First-principles data

Within r²SCAN, Ti3Ge (space group I-4) is found to have a Δa/a (%) per 1% ΔV/V of 0.33 and a % change in c per 1% change in cell volume of 0.35.